DFT results

formula, case, method, remark, P_ion (formal charges) [μC cm⁻²]
rutile TiO₂ supercell (16 formula units) containing 1 oxygen vacancy and 2 Al substituting for Ti, "lowest arrangement found, (100) film at +2% biaxial strain, space group P1, the ideal rutile cell's axes", DFT-PBEsol, "not checked against measurements; the rutile cell can't hold a distortion that may lower it; the cell is polar, so this may be a frozen ferroelectric's response; undoped rutile TiO2 comes out much too soft; includes local shifts around the defects", 16.6
anatase TiO₂ co-doped with 1 La and 1 Ta on Ti sites per 16 formula units, "lowest arrangement found, stress-free, space group C2, the ideal anatase cell's axes a ≤ b", DFT-PBEsol, "not checked against measurements; the cell is polar, so this may be a frozen ferroelectric's response; includes local shifts around the defects", 3.4
rutile TiO2 with 1 Si for Ti in 8 formula units, "(101) film clamped to the lattice of MoO2, space group P1, the ideal rutile cell's axes", r2SCAN+rVV10, "not checked against measurements; the cell is polar, so this may be a frozen ferroelectric's response; undoped rutile TiO2 comes out much too soft; includes local shifts around the defects", 5.1
perovskite CaTiO3 with 2 Y for Ti and 1 O vacancy in 8 formula units, "lowest arrangement found, stress-free, space group P1, pseudocubic axes a ≤ b ≤ c", r2SCAN+rVV10, "not checked against measurements; the cell is polar, so this may be a frozen ferroelectric's response; includes local shifts around the defects", 20.7
"CaTiO₃ (perovskite, 8 f.u. cell, 1 Y in place of Ti, 1 F in place of O)", "lowest arrangement found, stress-free, space group P1, pseudocubic axes a ≤ b ≤ c", DFT-PBEsol, "not checked against measurements; the cell is polar, so this may be a frozen ferroelectric's response; includes local shifts around the defects", 9.6
Ca-substituted perovskite BaTiO₃ (4 Ca on Ba sites per 8 formula units), "one quasi-random cell, stress-free, space group Pmm2, pseudocubic axes a ≤ b ≤ c", DFT-PBEsol, "not checked against measurements; the perovskite cell's tilts and polarity may come from its cation order; the cell is polar, so this may be a frozen ferroelectric's response; includes local shifts around the defects", 40.2
"Ti-site co-substituted BaTiO₃ perovskite (1 Y + 1 Nb, 8-f.u. cell)", "lowest arrangement found, stress-free, space group Cm, pseudocubic axes a ≤ b ≤ c", DFT (LDA), "not checked against measurements; the cell is polar, so this may be a frozen ferroelectric's response; includes local shifts around the defects", 23.3
"Ti-site co-substituted SrTiO₃ perovskite (1 Zn + 2 Ta, 4-f.u. cell)", "lowest arrangement found, stress-free, space group P1, pseudocubic axes a ≤ b ≤ c", r2SCAN+rVV10, "not checked against measurements; functionals disagree on whether it's polar; the cell is polar, so this may be a frozen ferroelectric's response; omits the quantum motion that keeps real SrTiO3 non-polar; includes local shifts around the defects", 1.1
anatase TiO2 with 1 Al for Ti and 1 V for Ti in 8 formula units, "lowest arrangement found, stress-free, space group P2, the ideal anatase cell's axes a ≤ b", r2SCAN+rVV10, "not checked against measurements; functionals disagree on whether it's polar; the cell is polar, so this may be a frozen ferroelectric's response; includes local shifts around the defects", 3.5
rutile TiO₂ supercell (8 formula units) containing 1 oxygen vacancy and 2 La substituting for Ti, "lowest arrangement found, (001) film at +2% biaxial strain, space group P1, the ideal rutile cell's axes a ≤ b", DFT-PBEsol, "not checked against measurements; the rutile cell is partly reconstructed; the cell is polar, so this may be a frozen ferroelectric's response; undoped rutile TiO2 comes out much too soft; includes local shifts around the defects", 6.5
perovskite SrTiO3 with 1 Hf for Ti in 4 formula units, "(001) film at +2% biaxial strain, space group P1, pseudocubic axes a ≤ b", DFT (LDA), "not checked against measurements; for one orientation of the dopants; the cell is polar, so this may be a frozen ferroelectric's response; omits the quantum motion that keeps real SrTiO3 non-polar; includes local shifts around the defects", 20.4
(001)-oriented TiO₂/HfO₂ superlattice in the rutile structure, "1 and 1 cation planes in turn, stress-free, space group Cmm2, the ideal rutile cell's axes a ≤ b", DFT (LDA), "not checked against measurements; the cell is polar, so this may be a frozen ferroelectric's response; undoped rutile TiO2 comes out much too soft", 19.3
perovskite BaTiO3, "(110) film clamped to the lattice of SrRuO3, space group Amm2, pseudocubic axes a ≤ b", DFT (LDA), "not checked against measurements; the cell is polar, so this may be a frozen ferroelectric's response", 15.6
perovskite SrTiO3 with 3 Ba for Sr in 4 formula units, "lowest arrangement found, (001) film at -2% biaxial strain, space group P4mm, pseudocubic axes a ≤ b", DFT-PBEsol, "not checked against measurements; for one orientation of the dopants; the cell is polar, so this may be a frozen ferroelectric's response; omits the quantum motion that keeps real SrTiO3 non-polar; includes local shifts around the defects", 25.7
Ruddlesden-Popper Sr3Ti2O7 with 1 Ca for Sr in 2 formula units, "stress-free, space group P1, the ideal Ruddlesden-Popper cell's axes a ≤ b", DFT-PBEsol, "not checked against measurements; the cell is polar, so this may be a frozen ferroelectric's response; includes local shifts around the defects", 5.5
Ba-substituted perovskite SrTiO₃ (4 Ba on Sr sites per 8 formula units), "one quasi-random cell, (111) film at +2% biaxial strain, space group Cc, pseudocubic axes a ≤ b ≤ c", DFT (LDA), "not checked against measurements; for one orientation of the dopants; the cell is polar, so this may be a frozen ferroelectric's response; omits the quantum motion that keeps real SrTiO3 non-polar; includes local shifts around the defects", 22.2